Simulation summary

otherwise Cl-covered Si(001)-2×1, reaction PH3(g) → PH2* + H* (dissociative adsorption) at the two atoms of one dimer (bare Si and bare Si), 2.36 nm² cell
functional: RPBE//r2SCAN+rVV10
remark: r2SCAN+rVV10 missed its lab check on barriers
transition-state energy relative to the adsorbed state: 0.64 eV
E_TS relative to separated reactants: -0.18 eV
backward reaction barrier: 1.65 eV

TiF4 adsorbed on the clean, buckled-dimer Ge(100)-p(2×2) surface, intact molecule, surface coverage 0.78 nm^-2
functional: r2SCAN+rVV10 in VASP
remark: this method missed its lab check
adsorption energy, defined as E(adsorbate/surface) − E(surface) − E(free adsorbate): -0.67 eV

Ir in Fm-3m, under a constant hydrostatic tension of 2 GPa, in tension along [111], other stresses relaxed, stress and strain counted from the hydrostatic state
functional: r2SCAN
remark: not checked against measurements; approximate; only a few wavevectors were tested
ideal strength (true stress, limited by phonon instability): 35.9 GPa
engineering strain at which the crystal first becomes unstable in tension: 7.4 %

gaseous bis(cyclopentadienyl)osmium (OsCp2), C atom (bonded to H, 2 C and Os; one of 10 alike), in the isolated-molecule limit
functional: r2SCAN ΔSCF on r2SCAN+rVV10 geometries
remark: its lab check passed, but lacked some of these elements
C 1s XPS binding energy on the vacuum scale with single-line experimental calibration: 290.16 eV
C 1s binding energy shift relative to C bonded to 4 H in gas-phase CH4: -0.68 eV
initial-state C 1s chemical shift referenced to C bonded to 4 H atoms in the free CH4 molecule: 0.95 eV
C 1s BE shift due to final-state effects, referenced to C with 4 bonded H neighbors in CH4 vapor: -1.63 eV

adlayer of atomic Ru on Ru(0001), lateral cell area: 1.02 nm²
functional: rev-vdW-DF2
remark: not checked against measurements; lies above a mixture of thinner and denser layers in rev-vdW-DF2
E_form per adsorbate (mean, 3.9 nm⁻², μ_Ru = bulk Ru): 0.98 eV
E_form per adsorbate (mean, 5.9 nm⁻², μ_Ru = bulk Ru): 0.79 eV
E_form per adsorbate (mean, 7.9 nm⁻², μ_Ru = bulk Ru): 0.55 eV
E_form per adsorbate (mean, 9.8 nm⁻², μ_Ru = bulk Ru): 0.48 eV
E_form per adsorbate (mean, 11.8 nm⁻², μ_Ru = bulk Ru): 0.32 eV
E_form per adsorbate (mean, 13.8 nm⁻², μ_Ru = bulk Ru): 0.20 eV

methylated amorphous SiO2 with 2.8 Si-CH3/nm² and 1.4 OH/nm² (model of SiOCH), reaction O-H* + SiH3Cl → O-SiH3* + HCl, slab cell with a surface area of 1.45 nm²
functional: optB88-vdW//r2SCAN+rVV10
remark: r2SCAN+rVV10 missed its lab check on barriers; one patch of a glass that a learned potential made; the slab may have a lower form
ΔE‡ (from the adsorbed state): 1.12 eV
E_TS relative to the separated reactants: 0.54 eV

the gas-phase ion-pair formation e⁻ + B(CF3) → B⁺ + CF3⁻ + e⁻
functional: PBE0-D3(BJ)//ωB97X-D3(BJ)
remark: not checked against measurements
thermochemical threshold at 0 K: 10.34 eV

reaction of [TaO(OH)3(H2O)2] with C3H7NO2 in water to give [Ta(C3H7NO2)(OH)5] and H2O, ligand, in any protonation state: β-alaninate
functional: PBE0-D3(BJ)/SMD//B3LYP-D4 with 12 explicit outer waters
remark: not checked against measurements, and ωB97M-V/SMD's mean absolute error on binding constants is 1.8 log units
log K value for the reaction at 25 °C: 2.3

decomposition of HCOOH* to COOH* + H* on the (110) surface of molybdenum precovered with ethylbenzene at 1.7 molecules per square nanometer, 1.75 nm² cell, PhEt: ethylbenzene
functional: harmonic transition-state theory on rev-vdW-DF2
remark: this method missed its lab check on clean surfaces' barriers; the barrier may be too high, as the path starts above the reactants' lowest state; the search may have missed a lower arrangement of the layer
200 °C forward rate constant, log10(k/s⁻¹): 9.8
300 °C forward rate constant, log10(k/s⁻¹): 10.4
400 °C forward rate constant, log10(k/s⁻¹): 10.9
lg(k_rev/s⁻¹) at 300 °C, site-normalised, unit coverages: 4.1

the gas-phase dissociation Mn(EtCp)2 → Mn(EtCp) + EtCp
functional: r2SCAN-D4//ωB97X-D3(BJ)
remark: not checked against measurements; a ground state's spin is unsure
bond dissociation energy at 0 K: 2.97 eV

zinc-blende indium phosphide, (V_P + V_In) complex, charge -1, spin 1/2, about C3v symmetry, nucleus: P with 4 In at 2.53 to 2.61 Å, 2.53 Å from the atom with the most spin, mean of 6 alike
functional: DD-PBE0 on HSE06 geometries
remark: this charge is never the stable one; the isotropic part lacks core polarization
isotropic component of the phosphorus-31 hyperfine tensor: 11.0 MHz
anisotropic part of the ³¹P hyperfine tensor, (A∥ − a_iso)/2: 6.13 MHz

gaseous Fe(NO)2⁺, cation of: dinitrosyliron
functional: ωB97M-V//ωB97X-D3(BJ)
remark: spin-contaminated
lowest-energy spin multiplicity: 2

Rh vacancy on Rh-terminated Pnma Rh2Si(100), unreconstructed surface, lowest-energy termination
functional: r2SCAN
remark: not checked against measurements; a lower path may exist; a lower form of the defect may exist
Vineyard prefactor for hopping across [010]: 10 THz
modulus of the imaginary normal-mode frequency at the saddle-point configuration, across [010]: 1.0 THz

SiOC(CH3)(CHC(CH3)(O)) adsorbed on Ni/Si-terminated NiSi(010) (axes b < a < c)
functional: r2SCAN+rVV10//rev-vdW-DF2
remark: the same calculation in rev-vdW-DF2 missed its lab check; some starts fell apart, so it may be short-lived
ΔE_form (ref. CH4(g), H2O(g), SiH4(g), H2(g)): 2.93 eV

filled skutterudite LaOs4As12, geometry optimized at the r²SCAN level
functional: HSE06 + Boltzmann transport with a constant mean free path
remark: the same calculation in r2SCAN missed its lab check
ordinary Hall coefficient R_0 in the weak-field limit at 295 K (negative for electron-like carriers): 18.4 ×10⁻¹⁰ m³/C

interstitial H in the subsurface of Al/Sc-terminated Al3Sc(111), H coverage of 1.1 atoms/nm², most favorable site 2.15 to 4.3 Å beneath the surface
functional: RPBE on rescaled rev-vdW-DF2 geometries
remark: the same calculation in rev-vdW-DF2 missed its lab check on pure metals
reaction energy ΔE for 1/2 H2(g) → absorbed H (ΔE < 0 exothermic): 0.59 eV
E_rel with respect to H_ads: 0.89 eV